First-principles data

[GGA-PBEsol] Rh [Fm-3m], triangular Rh island of 10 atoms on the (111) surface, no reconstruction, monatomic height, on regular lattice sites, (6×6) surface cell, bounded by A-type steps with square microfacets: E_vac − EF = 4.9 eV
[r²SCAN] TiAl(101) surface [P4/mmm], L1_0 structure, 15.6 Å slab, relaxed in the 1×1 cell, cleaved between planes 1.42 Å apart, mixed Ti/Al termination on both sides (remark: r2SCAN probably overstates the clean faces' magnetism): E_vac − EF = 4.0 eV
[r²SCAN] Ti2AlN(10-10) surface [P63/mmc], MAX-phase structure, 15.5 Å slab, relaxed in the 1×1 cell, a corrugated cut whose sides interlock by 0.86 Å, with Al outermost on both sides: E_vac − EF = 4.0 eV
[r2SCAN+rVV10 on rescaled PBEsol geometries] Pt(100) surface [Fm-3m], without surface reconstruction (remark: not checked against measurements): E_vac − EF = 5.8 eV [expt.: work function = 5.84 eV (fcc, single crystal, (100) face, field emission probe hole)]